Simulation summary

At the PBE level, Al₆GaBAs₈ [P3m1] (remark: doubtful: the cell and its end members may not have kept one structure) shows an Al₃GaAs₄–Al₃BAs₄ mixing energy (P3m1 endmembers as reference) of 9.172 meV atom⁻¹.